{"formula": "NSiTi2", "sg": "#166", "xc": "hybrid DFT (HSE06)", "lowest optical phonon at the zone centre (negative if imaginary) [cm⁻¹]": 173.3}
{"formula": "Ta3W2Mo4", "sg": "P-3m1", "xc": "vdW-DF2", "remark": "doubtful", "density of states within about 0.2 eV of the Fermi level [states/eV per atom]": 0.524}
{"formula": "Cr2IrO8Sb", "sg": "#65", "xc": "MACE-MPA-0 (machine-learned potential)", "shear modulus (Hill average) [GPa]": 84.89, "Young's modulus (Hill average) [GPa]": 222.8, "Poisson's ratio (Hill average)": 0.312, "longitudinal speed of sound in a polycrystal [km/s]": 6.737, "transverse speed of sound in a polycrystal [km/s]": 3.519, "elastic Debye temperature [K]": 526.7}
{"formula": "Co5Pt6Si", "sg": "#65", "xc": "DFT (r2SCAN)", "net magnetic moment [μB per atom]": 1.00}
{"formula": "C3NbTa5", "sg": "#157", "xc": "hybrid DFT (HSE06)", "formation energy [eV per atom]": -0.77}
{"formula": "Sc6Si2SnZn6", "sg": "#12", "xc": "hybrid DFT (HSE06)", "calculated band gap [eV]": 0.00}
{"formula": "Al2As5BGaIn", "sg": "#8", "xc": "vdW-DF2", "mean electron effective mass [electron masses]": 0.10}
{"formula": "CsSbSeTe", "sg": "#160", "xc": "DFT-PBEsol", "mean electron effective mass [electron masses]": 0.15}
{"formula": "CS2", "sg": "#136", "xc": "HSE06+BSE", "binding energy of the lowest direct exciton [eV]": 2.866, "energy of the lowest bright exciton [eV]": 3.226}
{"formula": "Pt2S2Se4Sn", "sg": "#156", "case": "-0.75% uniaxial strain parallel to [0001]", "xc": "rev-vdW-DF2", "density of states within about 0.2 eV of the Fermi level [states/eV per atom]": 0.143, "energy relative to the unstrained cell [meV/atom]": 0.169, "uniaxial stress, positive in tension [GPa]": -0.187}
{"formula": "AgCu3Si2Te8Zn2", "sg": "#5", "case": "ε_biax = +0.5% in the (010) plane", "xc": "DFT (r2SCAN)", "calculated band gap [eV]": 0.47}
{"formula": "CoRhZr2", "sg": "#65", "xc": "MACE-MPA-0 (machine-learned potential)", "volume [Å³ per atom]": 17.2}
{"formula": "Al7As2P2Sb3", "sg": "#160", "xc": "DFT (r2SCAN)", "calculated band gap [eV]": 0.75}
{"formula": "AsGaInSb", "sg": "#123", "xc": "PET-MAD-S 1.6 (machine-learned potential)", "shear modulus (Hill average) [GPa]": 23.78, "Young's modulus (Hill average) [GPa]": 62.94, "elastic constant C11 [GPa]": 97.81, "elastic constant C12 [GPa]": 64.05, "elastic constant C13 [GPa]": 21.25, "elastic constant C33 [GPa]": 125.7}
{"formula": "stannite Ag2Se4SiZn", "sg": "#121", "case": "ε_biax = -0.5% in the (001) plane", "xc": "SevenNet-l3i5 (machine-learned potential)", "energy relative to the unstrained cell [meV/atom]": 0.209, "mean in-plane stress, positive in tension [GPa]": -0.266}
{"formula": "Hf5S2Se4Te4", "sg": "P3m1", "xc": "r2SCAN+D3(BJ)", "formation energy [eV per atom]": -1.38}
{"formula": "Nb2NiO6", "sg": "#65", "xc": "hybrid DFT (HSE06)", "remark": "not the ground state", "largest spin moment on one atom [μB]": 1.732}
{"formula": "Li2Rb2Se4Zr", "sg": "#21", "xc": "PET-MAD-S 1.6+D3(BJ) (machine-learned potential)", "remark": "without LO-TO splitting", "highest zone-center phonon frequency [cm⁻¹]": 429}
{"formula": "S2Se2Te2W3", "sg": "#156", "xc": "rev-vdW-DF2", "volume [Å³ per atom]": 21.8}
{"formula": "Ca2CdPSb", "sg": "#36", "case": "+1% uniaxial strain parallel to [100]", "xc": "DFT-PBEsol", "volume [Å³ per atom]": 26.0}
{"formula": "Eu3SnZnTe5", "sg": "R3m", "case": "+1.5% biaxial strain in the (0001) plane", "xc": "DFT (r2SCAN)", "largest spin moment on one atom [μB]": 6.938, "energy relative to the unstrained cell [meV/atom]": 2.639, "mean in-plane stress, positive in tension [GPa]": 0.869}
{"formula": "GaRu4Sc2Zn", "sg": "#123", "xc": "PET-MAD-S 1.6 (machine-learned potential)", "elastic constant C44 [GPa]": 69.39, "Poisson's ratio (Hill average)": 0.353, "longitudinal speed of sound in a polycrystal [km/s]": 5.278, "transverse speed of sound in a polycrystal [km/s]": 2.514, "elastic Debye temperature [K]": 342.5}
{"formula": "WZn6", "sg": "Fm-3m", "xc": "HSEsol", "volume [Å³ per atom]": 15.7}
{"formula": "B2Ga5InP8", "sg": "#160", "case": "-1.6% uniaxial strain parallel to [0001]", "xc": "DFT (r2SCAN)", "lattice constant a [Å]": 3.754, "lattice constant c [Å]": 72.98, "density [g/cm³]": 4.100, "mean distance to the nearest neighbour [Å]": 2.218, "shortest distance from B to its first shell of neighbours [Å]": 1.941, "longest distance from B to its first shell of neighbours [Å]": 1.942}
{"formula": "NaRhS2", "sg": "R-3m", "xc": "GW (G₀W₀@r2SCAN)", "calculated band gap [eV]": 1.74}
{"formula": "Br4Ge", "sg": "#121", "xc": "r2SCAN+D3(BJ)", "calculated band gap [eV]": 3.39}
{"formula": "Pt4Sc3Zn2", "sg": "#12", "xc": "DFT (r2SCAN)", "density of states within about 0.2 eV of the Fermi level [states/eV per atom]": 0.410, "shear modulus (Hill average) [GPa]": 41.26, "Young's modulus (Hill average) [GPa]": 111.7, "Poisson's ratio (Hill average)": 0.353, "longitudinal speed of sound in a polycrystal [km/s]": 3.997, "transverse speed of sound in a polycrystal [km/s]": 1.902}
{"formula": "CrO6RbTe", "sg": "#149", "xc": "DFT-PBEsol", "longitudinal speed of sound in a polycrystal [km/s]": 4.508, "transverse speed of sound in a polycrystal [km/s]": 2.348, "elastic Debye temperature [K]": 312.2}
{"formula": "BaAuGe3", "sg": "I4mm", "xc": "MACE-MPA-0 (machine-learned potential)", "shear modulus (Hill average) [GPa]": 23.30, "Young's modulus (Hill average) [GPa]": 62.04, "elastic constant C11 [GPa]": 90.48, "elastic constant C12 [GPa]": 51.51, "elastic constant C13 [GPa]": 44.97, "elastic constant C33 [GPa]": 88.38}
{"formula": "GeSi11", "sg": "#157", "xc": "PET-OMAD-S (machine-learned potential)", "remark": "without LO-TO splitting", "highest zone-center phonon frequency [cm⁻¹]": 496}
{"formula": "Ta3NbW2Ag2", "sg": "Pmm2", "xc": "DFT (r2SCAN)", "calculated band gap [eV]": 0.00}
{"formula": "Pt5Ta4", "sg": "#139", "xc": "SCAN", "remark": "doubtful: it includes the strain energy of another functional's geometry", "formation energy [eV per atom]": -0.62}